Q: What does revTPSS give for ordered MoS0.5Te0.5Se [Pm, no. 6] (remark: doubtful: it includes the strain energy of another functional's geometry)?
A: The Mo2STe3–Mo2SSe3 mixing energy (Pm endmembers as reference) is -11.73 meV per atom.